Computed values

Compound	Space group	Theory	Energy of mixing from KCuS and NaCuS in the P63/mmc structure [meV/atom]
ordered K$_{0.5}$Na$_{0.5}$CuS	No. 44	PBEsol	18.52